DFT results

beta-Ga$_{2}$O$_{3}$ | MS2 | isotropic shear modulus 73.4 GPa | isotropic Young's modulus 193 GPa | isotropic Poisson's ratio 0.315 | elastic constant C11 229 GPa | elastic constant C12 122 GPa | elastic constant C13 132 GPa; vs experimental value: shear modulus 88 GPa (β, Voigt average from measured single-crystal stiffnesses), Young's modulus 228 GPa (β, Voigt average from measured single-crystal stiffnesses), Poisson's ratio 0.295 (β, Voigt average from measured single-crystal stiffnesses)
Sr$_{2}$CuO$_{2}$Cl$_{2}$ (space group I4/mmm, No. 139) | DFT-PBEsol | formation energy -2.17 eV per atom